[PET-MAD-S 1.6 (machine-learned potential)] trigonal PbGeSi₆ (space group P3m1, trigonal): modulus of rigidity (Hill average) = 41.65 GPa, Young's modulus E in the Hill approximation = 104.6 GPa, C11 = 128.8 GPa, C12 = 45.51 GPa, C13 = 34.50 GPa, C33 = 158.0 GPa